First-principles data

With PET-MAD-S 1.6 (machine-learned potential), we obtain for AgCuRuTi (space group I-4m2) a formation enthalpy of -0.11 eV/atom.